First-principles data

At the r2SCAN level, K2Si2O5 [Cc] shows a CBM effective mass of 0.52 m_e.

At the r2SCAN level, Sr2BaO3 [Immm] shows a CBM effective mass of 0.53 m_e.

According to r2SCAN+rVV10, GaBiTe [Pm] has a CBM effective mass of 0.25 m_e.

At the r2SCAN+U level, Fe3OF5 [Cmmm] shows a CBM effective mass of 44.00 m_e.

According to r2SCAN, Pu2CuCaO8 [Cmmm] has a CBM effective mass of 2.00 m_e.

According to r2SCAN+U, V3Tl2KF12 [R-3m] has a CBM effective mass of 7.70 m_e.

At the r2SCAN level, SnRhLi4O6 [C2] shows a CBM effective mass of 19.00 m_e.

At the r2SCAN+rVV10 level, RbAg3Br4 [I-42m] shows a CBM effective mass of 0.27 m_e.

According to r2SCAN+U, UAcSr2O6 [P2_1/c] has a CBM effective mass of 2.50 m_e.

At the r2SCAN level, In2HfTeO8 [Cmmm] shows a CBM effective mass of 0.35 m_e.

At the r2SCAN+U level, UAg2NaCl8 [P-1] shows a CBM effective mass of 13.00 m_e.

According to r2SCAN+rVV10, C17H11BCl2F2N2O2 [P-1] has a CBM effective mass of 8.90 m_e.

At the r2SCAN+rVV10 level, Pr3Au3Bi4 [I-43d] shows a CBM effective mass of 0.20 m_e.

At the r2SCAN+rVV10 level, cubic potassium bismuthide shows a CBM effective mass of 0.12 m_e.

According to r2SCAN+rVV10, C19H16BrOP [P2_1] has a CBM effective mass of 8.60 m_e.

At the r2SCAN+rVV10 level, C9H13Cl2N3O4PtS [P-1] shows a CBM effective mass of 20.00 m_e.

At the r2SCAN+rVV10 level, In3AsSe2S [Pmn21] shows a CBM effective mass of 0.13 m_e.

At the r2SCAN+rVV10 level, Fr2PdAs2 [Cmcm] shows a CBM effective mass of 0.76 m_e.

At the r2SCAN+rVV10 level, C16H18ClNO2S [P-1] shows a CBM effective mass of 11.00 m_e.

At the r2SCAN+rVV10 level, Zn2PbRb2Se4 [C2/m] shows a CBM effective mass of 0.48 m_e.

According to r2SCAN, AuSr2N [R3m] has a CBM effective mass of 0.27 m_e.

At the r2SCAN+rVV10 level, Rb2CdNp2Se6 [C2/m] shows a CBM effective mass of 37.00 m_e.

According to r2SCAN+rVV10, HgAsP [R3m] has a CBM effective mass of 0.23 m_e.

At the r2SCAN+U+rVV10 level, MnMgRbCl6 [C2] shows a CBM effective mass of 9.70 m_e.

At the r2SCAN level, TaGaLi4O6 [C2] shows a CBM effective mass of 1.30 m_e.

At the r2SCAN+U level, alpha-sodium ferrite shows a CBM effective mass of 2.40 m_e.

According to r2SCAN+rVV10, HgCaBr2 [R-3m] has a CBM effective mass of 0.83 m_e.

At the r2SCAN level, Ac2O2Se [P-3m1] shows a CBM effective mass of 0.44 m_e.

According to r2SCAN+rVV10, C14H26MgO20S2 [P-1] has a CBM effective mass of 22.00 m_e.

At the r2SCAN level, elpasolite GaNaRb2F6 shows a CBM effective mass of 0.53 m_e.

According to r2SCAN, RhNaF5 [C2/c] has a CBM effective mass of 21.00 m_e.

At the r2SCAN+rVV10 level, C12H9Br2NO2S [P-1] shows a CBM effective mass of 9.80 m_e.